{"formula": "the bcc Mo(001) / Ru-terminated CsCl-type RuAl(001) junction", "case": "listed from the bottom up, strained by up to 2.8%, close-packed rows parallel", "xc": "r2SCAN + Landauer transport", "remark": "this method missed its lab check on sharp joins of pure metals; an idealized interface", "area-normalized resistance [fΩ m²]": 3.75, "mean probability of electron backscattering into the lower Mo for incidence from that side [%]": 83.0, "R̄ for electrons incident from the upper RuAl [%]": 83.4, "ballistic Landauer conductance per unit area [×10¹⁵ S/m²]": 0.2218}
{"formula": "an adatom of Sn on free-standing monolayer 2H-WSe2", "xc": "r2SCAN+rVV10", "remark": "such values missed their lab check", "(1+/2+) thermodynamic transition level above the valence band edge [eV]": -0.44, "(1+/2+) thermodynamic transition level below the conduction band edge [eV]": 2.15, "vacuum-aligned ε(+2/+1) [eV]": -5.79, "(0/1+) thermodynamic transition level above the valence band edge [eV]": 0.51, "(0/1+) thermodynamic transition level below the conduction band edge [eV]": 1.19, "vacuum-aligned ε(+1/0) [eV]": -4.84}
{"formula": "B19 MoIr", "case": "(110) single crystal, in-plane transport perpendicular to [001], fully diffuse surface scattering (p = 0)", "xc": "r2SCAN + a Boltzmann size-effect model", "remark": "not checked against measurements; its bulk resistivity comes from a calculation that missed its lab check; the phonons aren't converged", "film resistivity ρ at t = 5 nm, T = 295 K [μΩ·cm]": 18.5, "film resistivity ρ at t = 10 nm, T = 295 K [μΩ·cm]": 14.8, "film resistivity ρ at t = 20 nm, T = 295 K [μΩ·cm]": 12.9}
{"formula": "Si (silicon)", "sg": "Fd-3m, No. 227", "case": "Cu interstitial at the Lomer dislocation, Burgers vector 1/2⟨110⟩, line along ⟨110⟩, glide plane (001), core structure: 5/7 ring, one defect per 15.4 Å of line", "xc": "HSE06 on r2SCAN geometries", "remark": "the same calculation in r2SCAN missed its lab check; the crystal between the cell's cores is strongly sheared", "E_b to the dislocation (E_b > 0 attractive), E_F − E_VBM = 0.23 eV [eV]": 0.22, "E_b to the dislocation (E_b > 0 attractive), E_F − E_VBM = 0.93 eV [eV]": 0.48}
{"formula": "Ge(110) surface with all other sites capped by H", "case": "band of the umbrella of GeH3 bonded to Ge (one mode per cell) at the reacting site before the step GeH3* → GeH* + H2(g) (at two bonded surface atoms (Ge-GeH3 and Ge-H)), 1.4 nm² per periodic cell", "xc": "rev-vdW-DF2", "remark": "not checked against measurements", "per-cell infrared absorption intensity for light polarized normal to the surface [km/mol]": 86}
{"formula": "non-crystalline In–Ga–Zn oxide with [In]:[Ga]:[Zn] = 3:2:1", "case": "O atom (neighbours In at 2.07 Å (which has 4 O), In at 2.11 Å (4 O), In at 2.29 Å (6 O); 3.65 Å from the defect) at an O vacancy (charge +1; the missing O was bonded to 1 In, 2 Ga and 1 Zn; nearest metals In at 2.0 Å, Ga at 2.0 Å, Zn at 2.5 Å, Ga at 2.5 Å and Ga at 3.5 Å)", "xc": "r²SCAN", "remark": "a learned potential made the glass; this form is never the stable one in HSE06", "s-orbital spin population in the atom's PAW sphere [electrons]": 0.003, "n_p↑ − n_p↓ within the atomic PAW sphere [electrons]": 0.078}
{"formula": "amorphous In-Ga-Zn oxide (In:Ga:Zn = 4:1:1)", "case": "O atom (neighbours Zn at 1.96 Å (which has 4 O), In at 2.02 Å (5 O), In at 2.12 Å (6 O)), defect-free, quenched sample 2, 1 eV broadening, energy scale calibrated to ZnO's measured peak", "xc": "r2SCAN with a full core hole", "remark": "not checked against measurements; a learned potential made the glass", "σ_peak (O K-edge absorption, 1st of 3 peaks) [Mb]": 1.06, "O K-edge absorption cross section at the 2nd of 3 peaks [Mb]": 0.53, "O K-edge absorption cross section at the 3rd of 3 peaks [Mb]": 0.65}
{"formula": "gas-phase reaction Ru(C6H6) + Si(NH2)4 → RuH(NHSi(NH2)3)(C6H6)", "case": "second reactant: a molecular model of an amino group; surface modeled: silicon nitride", "xc": "r2SCAN-D4//ωB97X-D3(BJ) (ωB97X-V for some structures)", "remark": "not checked against measurements; another of the model's groups binds in the highest saddle, which may lie too low", "Δ‡H at 298 K (singlet PES, referenced to separated reactants) [kJ/mol]": -110.8}
{"formula": "rutile titanium dioxide", "case": "point defect Al_Ti, charge 0, spin 1/2, about C1 symmetry, nucleus: O with 2 Ti at 1.89 to 1.98 Å and 1 Al at 1.94 Å, 2.69 Å from the atom with the most spin", "xc": "DD-PBE0 on HSE06 geometries", "¹⁷O hyperfine coupling (A_xx + A_yy + A_zz)/3 [MHz]": -5.21, "axial component of the ¹⁷O hyperfine tensor, (A∥ − A_iso)/2 [MHz]": -5.69, "¹⁷O NQCC [MHz]": -1.86, "spin-up minus spin-down electron count in the atom's Voronoi cell [electrons]": 0.033}
{"formula": "gas-phase reaction SnMe3(NiPr2) → SnHMe3 + iPrN=CMe2", "xc": "transition-state theory on ωB97M-V//PBE0-D3(BJ)", "remark": "not checked against measurements", "log10[k∞(200 °C)/s⁻¹]": -13.3, "log10[k∞(300 °C)/s⁻¹]": -8.7, "log10[k∞(400 °C)/s⁻¹]": -5.4}
{"formula": "HfSiO4", "sg": "I41/amd", "case": "Ti on Hf's site", "xc": "r2SCAN with HSE06 band edges", "remark": "less sure for a partly filled d or f shell; the host's gap may be too narrow; this method missed its lab check", "(1−/0) thermodynamic transition level above the valence band edge [eV]": 4.17, "(1−/0) thermodynamic transition level below the conduction band edge [eV]": 3.07, "(2−/1−) thermodynamic transition level above the valence band edge [eV]": 6.32, "(2−/1−) thermodynamic transition level below the conduction band edge [eV]": 0.93}
{"formula": "GaN (gallium nitride)", "case": "point defect Mg_Ga", "xc": "DD-RSH-CAM", "nearest-neighbor Mg-N distance (charge state 0) [Å]": 2.00, "off-center displacement of Mg (charge state 0) [Å]": 0.05}